Crystal & Space group & System & Functional & Result \\
\hline
K5CuO2S & P4/mmm & - & HSE06 hybrid DFT & calculated energy band gap 2.75 eV \\
Mg₁₇InAl₁₁ & Cm, no. 8 & - & r2SCAN meta-GGA & formation energy -0.02 eV atom⁻¹ \\
Ba2ZnN2 & I4/mmm & - & r2SCAN meta-GGA & calculated energy band gap 0.72 eV \\
Al₄Sb₃As & P4̄3m, no. 215 & vanadium atom occupying an Al lattice site & r2SCAN+rVV10, against HSE06's band edges & defect acceptor level above the valence band edge 1.00 eV; energy separation between the deepest defect level and the nearest band edge 0.42 eV \\
SbTe₅ & P2/m, no. 10 & (001) slab & r2SCAN+rVV10 & specific surface energy 0.36 J m-2 \\
Ba₂ZnGa & P2₁/m, no. 11 & - & r2SCAN meta-GGA & calculated energy band gap 0.00 eV \\
Sc₃UN₄ & I4/mmm, no. 139 & - & r2SCAN meta-GGA & formation energy -1.97 eV atom⁻¹ \\
Pd₇B₃ & P6₃mc, no. 186 & (0001) slab & RPBE & specific surface energy 1.20 J m-2 \\